Simulation summary

When HfTiV2Si4 (Pm) is calculated with PBE, the mean atomic volume is 15 Å^3/atom.
When BaPbHfZrO6 (I-4) is calculated with HSE06, the calculated lowest direct band-gap energy E_dir is 4.698 eV.